Simulation summary

Compound & Space group & Case & Functional & Remark & Zone-center transverse-optic mode frequency ω$_{TO}$ [cm-1] & expt. \\
\hline
zirconium trisulfide (ZrS$_3$) & P2$_1$/m, #11 & - & revPBE & the highest polar mode's & 523 & - \\
β-manganese sulfide & - & - & B3LYP & - & 265 & - \\
rock salt strontium sulfide & Fm$\bar{3}$m, #225 & - & HSE06 & - & 181 & zone-centre TO phonon 194 cm⁻¹ (NaCl type) \\
indium monotelluride-II & - & - & AM05 & - & 86.9 & - \\
rock salt thulium monotelluride & - & 4f in valence & LDA+U & - & 117 & zone-centre TO phonon 115 cm⁻¹ (IR reflectivity) \\
B1 lithium hydride & - & - & vdW-DF3-opt2 & - & 589 & zone-centre TO phonon 590 cm⁻¹ (NaCl type, infrared reflectivity oscillator fit) \\
galena (lead sulfide) & - & - & r²SCAN-L & - & 40.4 & zone-centre TO phonon 8.2 meV, or 66.1 cm⁻¹ (far-infrared reflection) \\
silver molybdate (Ag$_2$MoO$_4$) & Fd$\bar{3}$m, #227 & - & revPBE+D3 & D3 may have made this false; the highest polar mode's & 767 & - \\
mcconnellite (cuprous chromite) & - & - & HSEsol & the highest polar mode's & 718 & - \\
cubic perovskite potassium tantalate & - & - & revPBE+D3 & the highest polar mode's & 186 & - \\
HoPO4 & I41/amd & - & BLYP & the highest polar mode's & 989 & - \\
rock-salt KBr & Fm-3m & - & HSEsol & - & 114 & zone-centre TO phonon 113 cm⁻¹ (rock-salt, single crystal, from assignment of second-order Raman spectra) \\
KF & Fm-3m & - & LAK & - & 216 & zone-centre TO phonon 191 cm⁻¹ (table mostly at 300 K) \\
B2 thallium chloride & - & - & vdW-DF-cx & - & 62.0 & zone-centre TO phonon 7.5 meV (CsCl type, 4 K) \\
magnesium aluminate spinel & Fd$\bar{3}$m, #227 & - & r²SCAN+D4 & the highest polar mode's & 683 & - \\
B1 rubidium fluoride & - & - & PBE & - & 132 & zone-centre TO phonon 154 cm⁻¹ (table mostly at 300 K) \\
α-molybdenum trioxide & - & - & RPBE & it relaxed far from the starting structure; the highest polar mode's & 1015 & - \\
barium manganite (BaMnO$_3$) & P6$_3$mc, #186 & - & RPBE & the highest polar mode's & 630 & - \\
calcium oxide (CaO) & - & - & MS2 & - & 277 & zone-centre TO phonon 286 cm⁻¹ (cubic, infrared reflectance) \\
brucite Mg(OH)2 & P-3m1 & - & HSEsol & the highest polar mode's & 3864 & - \\
chalcopyrite copper indium sulfide & - & - & HSEsol & the highest polar mode's & 333 & - \\
layered LiCoO2 & R-3m & - & PBE+D3 & the highest polar mode's & 530 & - \\
fluorite cadmium fluoride & Fm$\bar{3}$m, #225 & - & HSE06 & - & 203 & zone-centre TO phonon 202 cm⁻¹ (fluorite, infrared-active F1u mode) \\
fluorite-type lead fluoride & - & - & vdW-DF3-opt2 & - & 114 & zone-centre TO phonon 102 cm⁻¹ (fluorite, infrared-active F1u mode) \\